Calculated properties

Crystal, Space group, System, Method, Remark, Result
4H-silicon carbide, P63mc, "C_i, 4H polytype, charge 0, spin 1, about Cs symmetry, nucleus: Si with 4 C at 1.78 to 1.88 Å, 1.78 Å from the atom with the most spin, mean of 2 alike", HSE06 hybrid DFT, -, spin density integrated over the atom's Voronoi cell 0.049 electrons; atomic s spin population ρ_s (PAW sphere) 0.009 electrons; site-projected net spin of p character (PAW sphere) 0.015 electrons; N_d↑ − N_d↓ in the atom's PAW sphere 0.017 electrons
silicon, -, "(Zn_Si–Zn_Si) defect complex, charge 0, spin 1, about D3d symmetry, nucleus: Si with 4 Si at 2.36 Å, 2.36 Å from the atom with the most spin, mean of 6 alike", r²SCAN on HSE06 geometries, the ground state is unsure; probably depends on the cell's size, spin density integrated over the atom's Voronoi cell 0.009 electrons